Simulation summary

At the DFT-r2SCAN level, the Cl dopant at the O site of amorphous In-Zn-O with cation ratio In:Zn = 1:1 (at an O site originally bonded to Zn at 1.96 Å, In at 2.09 Å, In at 2.14 Å, Zn at 2.22 Å, Fermi level at the conduction band minimum, against ½Cl2 and ½O2) (remark: a learned potential made the glass; not checked against measurements; one site in one model) shows an E^f (q = +1) of 0.61 eV.

According to RPBE//rev-vdW-DF2, HCOO(ad) on a Ru(0001) slab preloaded with 1.3 C5H4Et groups per nm² (1.59 nm² cell) (remark: the same calculation in rev-vdW-DF2 missed its lab check on clean surfaces) has a formation energy referenced to gas-phase H$_2$O, CH$_4$ and H$_2$ of 1.64 eV.

According to HISS, interstitial H near the interface of amorphous HfO2 on amorphous InGa3Zn2O8 (0.9 Å into the amorphous InGa3Zn2O8 from interface 1, bonded to 1 O at charge +1, bonded to 1 O at charge -1, Fermi level at the VBM of amorphous InGa3Zn2O8, against H2 molecules) (remark: one site in one model; includes a wider rearrangement of the stack; the H stays a proton, with its electrons on the stack's own atoms; not checked against measurements) has a defect formation energy E$_f$ for q = 0 of 1.66 eV and a defect formation energy E$_f$ for q = -1 of 5.12 eV.

According to DFT-HSE06, self-trapped holes (a peroxide at charge +2) in amorphous In-Ga-Zn oxide (In:Ga:Zn = 3:1:1) (on atoms within a few Å of an O site at the top of the valence band, originally bonded to Zn at 1.88 Å, Zn at 1.97 Å, In at 2.09 Å, Fermi level at the conduction band minimum, against the perfect film) (remark: a learned potential made the glass; not checked against measurements, and a related check on crystals missed; a single hole may be bound too weakly; one site in one model) has an E^f (q = +1) of 1.87 eV.

According to r2SCAN+rVV10//rev-vdW-DF2, the CH$_3$CH$_2$CH$_2$CH$_2$ adsorbate on a Ni/Si-terminated NiSi(010) slab (bulk axes b < a < c) (remark: the same calculation in rev-vdW-DF2 missed its lab check) has a formation energy referenced to gas-phase CH$_4$ and H$_2$ of 1.53 eV.

According to DFT-HSE06, interstitial O in amorphous InGaZnO4 (cooled at 3 K/ps) (at a site where it rests at charge 0 as a peroxide ion, with O bonded to Ga at 2.06 Å, In at 2.37 Å, In at 2.44 Å, and O bonded to Ga at 1.86 Å, In at 2.44 Å, Fermi level at the conduction band minimum, against ½O2) (remark: a learned potential made the glass; not checked against measurements, and a related check on crystals missed; one site in one model; includes a lasting rearrangement of the glass) has an E^f (q = 0) of 0.80 eV.

At the rev-vdW-DF2 level, Si-terminated IrSi(011) slab (axes b < a < c) carrying adsorbed CH$_3$NH (remark: this method missed its lab check) shows a formation energy referenced to gas-phase CH$_4$, NH$_3$ and H$_2$ of -0.07 eV.

According to rev-vdW-DF2, CH3CC adsorbed on Al/Co-terminated CoAl(110) (remark: this method missed its lab check) has a formation energy referenced to gas-phase CH$_4$ and H$_2$ of 2.77 eV.

At the rev-vdW-DF2 level, the Ti(CH$_3$CH(CH$_2$)CH$_3$)I3 surface species on the Al-terminated (110) facet of Al$_3$Ti (remark: this method missed its lab check) shows a reaction energy to form it from solid titanium and gaseous CH$_4$, HI and H$_2$ of -3.11 eV.

At the r2SCAN+rVV10//rev-vdW-DF2 level, CH adsorbed on Rh(111) precovered with 4.0 N per nm² (1.01 nm² cell) (remark: the same calculation in rev-vdW-DF2 missed its lab check on clean surfaces; the slab's lower magnetic state isn't used) shows a formation energy referenced to gas-phase CH$_4$ and H$_2$ of 0.93 eV and an E$_{ads}$ − E$_{ads}$(clean surface), positive if weaker of 0.34 eV.

At the r2SCAN+rVV10//rev-vdW-DF2 level, ScI$_2$ on the Sc/Si-terminated ScSi(010) surface (c < a < b setting) (remark: the same calculation in rev-vdW-DF2 missed its lab check) shows a formation energy relative to Sc(s), HI(g) and H$_2$(g) of -5.54 eV.

At the HISS level, interstitial Cl in amorphous Ga-Zn oxide (Ga:Zn = 1:5) (at a site where it rests at charge -1 as a chloride ion, with Cl bonded to Zn at 2.33 Å, Zn at 2.46 Å, Zn at 2.58 Å, Fermi level at the conduction band minimum, against ½Cl2) (remark: a learned potential made the glass; not checked against measurements; one site in one model; includes a lasting rearrangement of the glass) shows an E^f (q = -1) of -1.49 eV.

According to DD-PBE0, substitutional F at the O site in a-InGaZnO with In:Ga:Zn = 3:1:2 (at an O site originally bonded to Ga at 1.95 Å, In at 2.08 Å, In at 2.19 Å, In at 2.27 Å, Fermi level at the conduction band minimum, against ½F2 and ½O2) (remark: a learned potential made the glass; not checked against measurements; one site in one model) has an E^f (q = +1) of -0.30 eV and an E^f (q = -1) of -0.51 eV.

At the DFT-r2SCAN level, an O vacancy defect near the interface of an amorphous Al$_2$O$_3$ film with a β-Ga$_2$O$_3$(-201) substrate (2.6 Å into the amorphous Al2O3 from interface 2, at a site bonded to 3 Al, Fermi level at the VBM of β-Ga2O3, against O2 molecules) (remark: one site in one model; not checked against measurements) shows a defect formation energy E$_f$ for q = +1 of 3.99 eV and a defect formation energy E$_f$ for q = 0 of 6.64 eV.

At the DFT-HSE06 level, interstitial F in amorphous In-Zn-O with an In/Zn atomic ratio of 1/3 (mean over 4 sites with 1 In + 2 Zn around the defect's anion, Fermi level at the conduction band minimum, against ½F2) (remark: a learned potential made the glass; not checked against measurements) shows an E^f (q = -1) of -2.84 eV.

According to RPBE//rev-vdW-DF2, AlCp adsorbed on Al/Ir-terminated IrAl(110) (remark: the same calculation in rev-vdW-DF2 missed its lab check) has a formation energy (against AlCp(g)) of -2.67 eV and a formation energy relative to Al(s), CH$_4$(g) and H$_2$(g) of 4.56 eV.

According to DFT-HSE06, the N dopant at the O site of amorphous In-Ga-O with cation ratio In:Ga = 3:1 (at an O site originally bonded to Ga at 1.89 Å, Ga at 1.98 Å, In at 2.15 Å, In at 2.45 Å, Fermi level at the conduction band minimum, against ½N2 and ½O2) (remark: a learned potential made the glass; not checked against measurements, and a related check on crystals missed; a single hole may be bound too weakly; one site in one model) has an E^f (q = 0) of 4.77 eV.

According to r2SCAN+rVV10//rev-vdW-DF2, Ni(CH$_2$CHCH$_2$)(CH$_2$CHCH) on Ni-terminated delta-Ni$_2$Si(100) (axes b < a < c) (remark: the same calculation in rev-vdW-DF2 missed its lab check) has a formation energy relative to Ni(s), CH$_4$(g) and H$_2$(g) of 5.29 eV.

According to r2SCAN+rVV10//rev-vdW-DF2, CH$_3$C(O)N on the (0001) surface of cobalt (remark: the same calculation in rev-vdW-DF2 missed its lab check) has an E$_f$ (vs. CH$_4$(g), NH$_3$(g), H$_2$O(g), H$_2$(g)) of 2.04 eV.

According to HISS, O_i in a-In-Ga-Zn-O (In:Ga:Zn = 1:3:2) (at a site where it rests at charge 0 as a peroxide ion, with O bonded to Ga at 1.96 Å, Zn at 2.13 Å, and O bonded to Ga at 1.94 Å, Ga at 2.19 Å, Fermi level at the conduction band minimum, against ½O2) (remark: a learned potential made the glass; not checked against measurements, and a related check on crystals missed; one site in one model) has an E^f (q = 0) of 0.50 eV and an E^f (q = -2) of -2.46 eV.

At the r2SCAN+rVV10//rev-vdW-DF2 level, SiCl$_3$ on the Si-terminated (10-12) surface of NbSi$_2$ (remark: the same calculation in rev-vdW-DF2 missed its lab check) shows a formation energy referenced to gas-phase HCl, SiH$_4$ and H$_2$ of -3.30 eV.

According to optB88-vdW//rev-vdW-DF2, Hf(N(CH$_3$)$_2$)(NH$_3$)* on Hf/N-terminated HfN(100) (remark: the same calculation in rev-vdW-DF2 missed its lab check; the program warned about an electronic state) has a reaction energy to form it from solid hafnium and gaseous CH$_4$, NH$_3$ and H$_2$ of 0.57 eV.

At the optB88-vdW//rev-vdW-DF2 level, MoHCp(CO)2 adsorbed on Mo(110) (remark: the same calculation in rev-vdW-DF2 missed its lab check; some starts fell apart, so it may be short-lived) shows a reaction energy to form it from solid molybdenum and gaseous CH$_4$, H$_2$O and H$_2$ of 4.49 eV.

According to optB88-vdW//rev-vdW-DF2, Ta(C$_2$H$_4$)Br$_4$ on the Al-terminated (110) surface of Al$_3$Ta (remark: the same calculation in rev-vdW-DF2 missed its lab check) has a reaction energy to form it from solid tantalum and gaseous HBr, CH$_4$ and H$_2$ of -3.75 eV.

According to rev-vdW-DF2, atomic Al adsorbed on Al-terminated RuAl(100) precovered with 20.5 O per nm² (1.07 nm² cell) (remark: this method missed its lab check on clean surfaces; the surface itself rearranges; an adsorbed state may be short-lived; the layer has a lower arrangement that the search missed; may include a further rebuilding of the surface) has a formation energy, Al(s) reference of -2.67 eV and an E$_{ads}$ − E$_{ads}$(clean surface), positive if weaker of -3.44 eV.

At the r2SCAN+rVV10//rev-vdW-DF2 level, Ti(CH3CH(CH3)O)(CH3C(CH3)O) adsorbed on Si-terminated C49-TiSi2(021) (axes a < c < b) (remark: the same calculation in rev-vdW-DF2 missed its lab check; the surface itself rearranges) shows a reaction energy to form it from solid titanium and gaseous CH$_4$, H$_2$O and H$_2$ of 0.51 eV.

According to rev-vdW-DF2, NiH(tmeda)Cl adsorbed on Al/Ni-terminated NiAl(110) (tmeda: tetramethylethylenediamine) (remark: this method missed its lab check) has a reaction energy of formation from solid nickel and the gases CH$_4$, NH$_3$, HCl and H$_2$ of 3.13 eV.

At the r2SCAN+rVV10//rev-vdW-DF2 level, CH$_3$C(CH$_3$)N on the (111) surface of nickel (remark: the same calculation in rev-vdW-DF2 missed its lab check) shows a formation energy referenced to gas-phase CH$_4$, NH$_3$ and H$_2$ of 1.97 eV.

At the RPBE//rev-vdW-DF2 level, adsorbed atomic O on Si-terminated Mo$_5$Si$_3$(110) (remark: the same calculation in rev-vdW-DF2 missed its lab check) shows a formation energy referenced to gas-phase H$_2$O and H$_2$ of -0.75 eV.

At the DFT-r2SCAN level, F on O's site in amorphous In-Zn oxide (In:Zn = 5:1) (at an O site originally bonded to In at 2.09 Å, In at 2.10 Å, In at 2.16 Å, Fermi level at the conduction band minimum, against ½F2 and ½O2) (remark: a learned potential made the glass; not checked against measurements; one site in one model; may include the glass's own relaxation) shows an E^f (q = +1) of -1.53 eV.

According to HISS, V_O defect in the interface region of a-Al$_2$O$_3$ on a-InGa$_3$Zn$_2$O$_8$ (3.9 Å into the amorphous InGa3Zn2O8 from interface 2, at a site bonded to 2 Ga + 1 Zn, Fermi level at the VBM of amorphous InGa3Zn2O8, against O2 molecules) (remark: one site in one model; a lower structure may be missing; not checked against measurements) has a defect formation energy E$_f$ for q = +2 of -2.53 eV.

At the r2SCAN+rVV10//rev-vdW-DF2 level, incoming O atom adsorbed on Ir(111) with 5.8 O per nm² already on the surface (1.03 nm² cell) (remark: the same calculation in rev-vdW-DF2 missed its lab check on clean surfaces) shows a formation energy referenced to gas-phase H$_2$O and H$_2$ of 0.80 eV and an E$_{ads}$ − E$_{ads}$(clean surface), positive if weaker of 0.38 eV.